titanium aluminide (P4/mmm), slip by 1/6[11-2] on (111), 2% biaxial tensile strain in the plane; r²SCAN (remark: not checked against measurements); τ_max (relaxed only along the normal): 5.58 GPa
titanium (P63/mmc), slip by 1/3[-12-10] on (10-10), ε⊥ = +3% (tension positive), energies as enthalpies at the resulting constant normal stress; r²SCAN (remark: not checked against measurements; this method probably overstates the magnetism; the true top may lie between two points); τ_max (relaxed only along the normal): 3.39 GPa